Computed values

## monoclinic Cu₆PtNiIrCo [Pm], m/n superlattice, m = 1, n = 1
HSE results
net magnetization: 0.4 μ_B/atom

## cubic CoTi [Pm-3m]
AM05 results
net magnetization: 0.2 μ_B/atom

## hexagonal Cu₂CeLaSi₂ [P-6m2], m/n superlattice, m = 2, n = 2
AM05+SOC results
net magnetization: 0.1 μ_B/atom

## orthorhombic CoFeMn [Cmmm], m/n superlattice, m = 1, n = 1
GGA-PBEsol results
net magnetization: 1.8 μ_B/atom

## LaAmI6 [P-3], 2 + 2 superlattice
GGA-PBEsol results
net magnetization: 0.8 μ_B/atom

## orthorhombic InNi₂Pr [Pmma]
GGA-PBEsol results
net magnetization: 0.5 μ_B/atom

## Sr2MnZnO2SeS [P3m1], 1 + 1 superlattice
LDA+U results
net magnetization: 0.6 μ_B/atom

## tetragonal ordered Fe₂NiAl₀.₅Ga₀.₅ [P-4m2], m/n superlattice, m = 2, n = 2
LDA results
net magnetization: 1.1 μ_B/atom

## orthorhombic Fe₃Mn₃Ge₂ [Pmmm], m/n superlattice, m = 1, n = 1
HLE17 results
net magnetization: 2.0 μ_B/atom

## hexagonal Ga₂Pu [P6/mmm]
r2SCAN-L results
net magnetization: 1.9 μ_B/atom

## orthorhombic Ni₂Co₂ZrMg [Imm2], m/n superlattice, m = 1, n = 1
r²SCAN results
net magnetization: 0.4 μ_B/atom

## tetragonal TlInNd₂ [P4/mmm]
r²SCAN results
net magnetization: 1.9 μ_B/atom

## orthorhombic CoFeSi [Pnma]
r²SCAN results
remark: doubtful: it relaxed to a cell whose proportions differ from the given one's by over 8%
net magnetization: 1.0 μ_B/atom

## orthorhombic AuPd₃Fe₂ [Cmmm]
GGA-PBEsol results
net magnetization: 1.2 μ_B/atom

## triclinic FeAgCl₃I [P1]
mTASK results
net magnetization: 0.8 μ_B/atom

## tetragonal AlCu₂Ti [P4/mmm]
HLE17 results
net magnetization: 0.4 μ_B/atom

## tetragonal ordered MnFe₂Si₀.₅Ge₀.₅ [P4/mmm], m/n superlattice, m = 2, n = 2
GGA-PBEsol results
net magnetization: 1.4 μ_B/atom

## ZrVTe4 [P-3m1], 1 + 1 superlattice
rev-vdW-DF2 results
net magnetization: 0.2 μ_B/atom

## cubic Co₈N [Fm-3m]
LDA results
net magnetization: 1.2 μ_B/atom

## orthorhombic Co₂Ir₃Zn₃ [Pmmm], m/n superlattice, m = 1, n = 1
r²SCAN results
net magnetization: 0.7 μ_B/atom

## MnAsTe2 [R-3m], 1 + 1 superlattice
r²SCAN results
net magnetization: 1.1 μ_B/atom

## hexagonal Ir₆MoMn [P-6m2], m/n superlattice, m = 1, n = 1
GGA-PBEsol results
net magnetization: 0.3 μ_B/atom

## cubic Co₄NbTi [F-43m], m/n superlattice, m = 1, n = 1
vdW-DF-cx results
net magnetization: 0.2 μ_B/atom

## tetragonal Cu₃NiPt₂Pd₂ [P4mm], m/n superlattice, m = 1, n = 1
mBEEF results
net magnetization: 0.2 μ_B/atom

## Au2MnRhS4 [P2/c], 2 + 2 superlattice
r²SCAN results
net magnetization: 0.5 μ_B/atom

## hexagonal CrMnS₄ [P-6m2], m/n superlattice, m = 1, n = 1
optB88-vdW results
net magnetization: 0.2 μ_B/atom

## tetragonal Ni₂MnTa [I4/mmm]
WC results
net magnetization: 0.6 μ_B/atom

## Fe3CuBi2Sb2Te4 [P1], 2 + 2 superlattice
HSE results
remark: not the ground state
net magnetization: 0.7 μ_B/atom

## orthorhombic Co₃Fe₃Pd₂Pt₂ [Pmn2₁], m/n superlattice, m = 2, n = 2
r²SCAN results
net magnetization: 1.6 μ_B/atom

## tetragonal Cu₃Ti₂ [P4/nmm]
r²SCAN results
net magnetization: 0.1 μ_B/atom

## HoOH [F-43m]
PBE0 results
net magnetization: 1.3 μ_B/atom

## FeCl₂ (ferrous chloride), 2D form
HSEsol results
net magnetization: 1.3 μ_B/atom